First-principles data

AgSbTeS (C2/m) was studied in vdW-DF3-opt2, where its cell volume per atom equals 27.4 Å^3/atom.
Zr₄TaB₂ (I4/mcm, no. 140) was studied in r2SCAN meta-GGA, where its crystal density equals 7.40 g/cm³, its E_hull (compound itself excluded from the hull) equals 271 meV/atom, its atomisation energy per atom equals 6.37 eV/atom and its total density of states (TDOS) at EF equals 0.99 per eV per atom.
Within r2SCAN meta-GGA, AuAl₅Si₄ (P3, no. 143) is found to have a crystal density of 3.97 g/cm³, an E_hull (compound itself excluded from the hull) of 99 meV/atom, an atomisation energy per atom of 4.05 eV/atom and a total density of states (TDOS) at EF of 0.22 per eV per atom.
Within r²SCAN+rVV10, BiScTe3 (R3m) is found to have a ΔHf of -0.83 eV/atom.
CuWO3(NO3) (P-62m) was studied in r²SCAN+rVV10, where its ΔHf equals -0.97 eV/atom.
Within G0W0@r²SCAN, Sr₄Sb₂O₉ (P2₁/c, no. 14) (start: r²SCAN) is found to have a minimum direct G0W0 band gap (r2SCAN starting point) of 4.02 eV and a ΔEg (direct minus fundamental, G0W0 from r²SCAN) of 0.00 eV.
Within r²SCAN+rVV10, β-tin selenide (Cmcm, no. 63) is found to have a magnetic moment of 0.00 μB per atom.
Within r²SCAN+U, CoFeSc₂GaO₇ (P6₃mc, no. 186) is found to have a cell volume per atom of 11.3 Å^3/atom.
Within r2SCAN meta-GGA, HfGe₂N₄ (Pnma, no. 62) is found to have a cell volume per atom of 13.1 Å^3/atom.
Within r²SCAN+rVV10, Cs₂TlMnICl₅ (P4/mmm, no. 123) is found to have a cell volume per atom of 31.9 Å^3/atom.
Within r2SCAN meta-GGA, Cr₂GaGe (Pmm2, no. 25) is found to have a magnetic moment of 0.02 μB per atom.
Within r2SCAN meta-GGA, Nb₃CrMn₂C (Fd3̄m, no. 227) (remark: the magnetic order is undecided) is found to have a magnetic moment of 0.00 μB per atom.
PtSn₃O₅ (Pc, no. 7) was studied in r²SCAN+rVV10, where its theoretical band gap equals 0.00 eV.
GaAsO3 (R-3) was studied in r²SCAN+rVV10, where its crystal density equals 4.90 g/cm³ and its atomisation energy per atom equals 4.62 eV/atom.
Within HSE06, with r²SCAN's spin-orbit correction, CdZn₄Te₅ (R3m, no. 160) (light: 520, lifetime: 1, gap: HSE06, bands: semilocal) is found to have a theoretical absorber band gap in the cell of 1.75 eV.
Co₅AlSi₂ (Immm, no. 71) was studied in r2SCAN meta-GGA, where its rigidity modulus equals 112 GPa and its tensile modulus equals 286 GPa.